First-principles data

Crystal & Space group & Functional & Remark & Lattice constant a [Å] & observed \\
\hline
YbNi4Au & F-43m & GGA-PBEsol & doubtful & 6.839 & a = 6.969 Å (MgSnCu4 type, X-ray powder diffraction) \\